DFT results

LDA gives the (010) surface of CoCuSi2 [Pmn21] (10.4 Å film) a density of states within about 0.2 eV of the Fermi energy of 0.429 states/eV per atom.
GGA-PBE predicts that a (100)-oriented surface of Ta-W compound TaW [Cmmm, No. 65] (14.4 Å film) has a density of states within about 0.2 eV of the Fermi energy of 0.934 states/eV per atom.
r²SCAN predicts that Ta2Nb3CN4(110) surface [I4/mmm, No. 139] (4.4 Å film) has a density of states within about 0.2 eV of the Fermi energy of 0.519 states/eV per atom.
GGA-PBEsol gives Nb2CN(10-10) surface [R-3m, No. 166] (5.4 Å film) a density of states within about 0.2 eV of the Fermi energy of 0.454 states/eV per atom.
GGA-PBEsol gives the (010) surface of V2HfTa2C5 [Imm2] (4.4 Å film) a density of states within about 0.2 eV of the Fermi energy of 0.434 states/eV per atom.
r²SCAN predicts that Pb3GeSn2(010) surface [Imm2, No. 44] (7.0 Å film) has a density of states within about 0.2 eV of the Fermi energy of 0.550 states/eV per atom.
PW91 gives tantalum molybdenum sulfide (TaMoS4) [Pm, No. 6] a density of states within about 0.2 eV of the Fermi energy of 0.445 states/eV per atom.
GGA-PBE gives monoclinic Bi2Pd(001) surface (22.4 Å film) a density of states within about 0.2 eV of the Fermi energy of 0.449 states/eV per atom.
AM05 gives L11 NiCu(10-10) surface (3.6 Å film) a density of states within about 0.2 eV of the Fermi energy of 1.395 states/eV per atom, a DOS spin polarization near EF of -68.79 % and a maximum local spin moment of 0.592 μB.
GGA-PBEsol gives Zr4CN3(010) surface [C2/m, No. 12] (4.9 Å film) a density of states within about 0.2 eV of the Fermi energy of 0.477 states/eV per atom.
GGA-PBEsol gives a (110)-cut slab of Co-Fe compound CoFe (about 12 Å thick, with Al for the outermost Fe) a density of states within about 0.2 eV of the Fermi energy of 0.685 states/eV per atom, a DOS spin polarization near EF of -36.46 % and a maximum local spin moment of 2.595 μB.
GGA-PBE predicts that a (001)-cut slab of indium metal (about 13 Å thick) (remark: doubtful) has a density of states within about 0.2 eV of the Fermi energy of 0.642 states/eV per atom.
vdW-DF-C09 predicts that a sheet of HfSTe [P3m1] (1 layer) has a density of states within about 0.2 eV of the Fermi energy of 0.221 states/eV per atom.
LDA gives a (10-10)-oriented surface of vanadium molybdenum nitride (VMoN2) [P-3m1, No. 164] (7.3 Å film) a density of states within about 0.2 eV of the Fermi energy of 0.658 states/eV per atom.
GGA-PBEsol predicts that the Co-Ni compound CoNi [R-3m, No. 166] has a density of states within about 0.2 eV of the Fermi energy of 1.086 states/eV per atom, a mean Fermi speed of 3.409 10⁵ m/s, a DOS spin polarization near EF of -71.46 % and a maximum local spin moment of 1.599 μB. In the lab, CoNi (Fm-3m) shows an ordered moment of 1.8 μB (for Co, neutron diffraction).
GGA-PBE gives TiHfCN(11-20) surface [R3m, No. 160] (9.4 Å film) a density of states within about 0.2 eV of the Fermi energy of 0.395 states/eV per atom.
r²SCAN gives the Sm-Cd compound SmCd [Pm-3m, No. 221] a density of states within about 0.2 eV of the Fermi energy of 3.688 states/eV per atom, a mean Fermi speed of 0.993 10⁵ m/s, a DOS spin polarization near EF of 83.95 % and a maximum local spin moment of 5.417 μB.
PBE+D3(BJ) predicts that trisilver tetroxide(010) surface [P21/c, No. 14] (13.8 Å film) has a density of states within about 0.2 eV of the Fermi energy of 0.579 states/eV per atom.
GGA-PBE gives lanthanum hexaboride(111) surface [Pm-3m, No. 221] (11.9 Å film) a density of states within about 0.2 eV of the Fermi energy of 0.112 states/eV per atom.
vdW-DF-C09 gives a two-dimensional (2D) nanosheet of lanthanum tritelluride [Cmcm, No. 63] (1 layer) (remark: doubtful) a density of states within about 0.2 eV of the Fermi energy of 0.258 states/eV per atom.
GGA-PBE predicts that Si2CGe [P3m1] has a density of states within about 0.2 eV of the Fermi energy of 0.252 states/eV per atom and a mean Fermi speed of 5.401 10⁵ m/s.
GGA-PBE gives LuYNi2In [Amm2] a density of states within about 0.2 eV of the Fermi energy of 0.555 states/eV per atom.
RPBE gives Zr2CN(110) surface [P4/mmm, No. 123] (7.0 Å film) a density of states within about 0.2 eV of the Fermi energy of 0.289 states/eV per atom.
GGA-PBE gives the (110) surface of Heusler Ni2MnSn [Fm-3m] (4.2 Å film) a density of states within about 0.2 eV of the Fermi energy of 0.745 states/eV per atom, a DOS spin polarization near EF of -17.13 % and a maximum local spin moment of 3.816 μB.